1. HCO adsorbed on Ru(0001) precovered with 3.1 Me-amd per nm², 1.59 nm² cell, Me-amd: N,N'-dimethylacetamidinate: optB88-vdW//rev-vdW-DF2 (remark: the same calculation in rev-vdW-DF2 missed its lab check on clean surfaces; an adsorbed state may be short-lived; the clean surface's cell may differ in width) change in adsorption energy from the clean surface (positive if weaker) 0.23 eV
2. OH(ads) on Mo(321) with an initial acetylacetonate coverage of 1.8 per nm², 1.67 nm² cell, acac: acetylacetonate: optB88-vdW//rev-vdW-DF2 (remark: the same calculation in rev-vdW-DF2 missed its lab check on clean surfaces; the layer has a lower arrangement that the search missed; the clean surface's cell may differ in width) change in adsorption energy from the clean surface (positive if weaker) 0.01 eV
3. OH* on hfac-precovered Ir(211) (1.6 hfac/nm²), 1.82 nm² cell, hfac: hexafluoroacetylacetonate: r2SCAN+rVV10//rev-vdW-DF2 (remark: the same calculation in rev-vdW-DF2 missed its lab check on clean surfaces; the clean surface's cell may differ in width) change in adsorption energy from the clean surface (positive if weaker) 0.05 eV
4. Rh(acac)(cod) adsorbed on Rh(211) precovered with 7.9 NH per nm², 1.78 nm² cell, acac: acetylacetonate, cod: 1,5-cyclooctadiene: optB88-vdW//rev-vdW-DF2 (remark: the same calculation in rev-vdW-DF2 missed its lab check on clean surfaces; it binds differently on the clean surface) change in adsorption energy from the clean surface (positive if weaker) 1.82 eV